B3LYP predicts that the lanthanum indium gallium oxide LaIn7Ga24O48 (Cm, monoclinic) has a magnetic moment of 0.00 μB per atom. r²SCAN+rVV10 predicts that NaSiP (P63mc, hexagonal) has a magnetic moment of 0.00 μB per atom.